## AlN, oxygen substituting for nitrogen next to yttrium substituting for aluminum, charge 0, spin 1/2, about C1 symmetry, nucleus: Al with 4 N at 1.86 to 1.90 Å, 3.09 Å from the atom with the most spin
PBEsol on HSE06 geometries results
remark: this charge is never the stable one; the sign means little, as η is near 1
quadrupole coupling constant C<sub>Q</sub>(²⁷Al): 1.99 MHz